{"formula": "PtRu5", "sg": "Cmmm, orthorhombic", "xc": "r²SCAN", "magnetization M [Bohr magnetons per atom]": 0.00}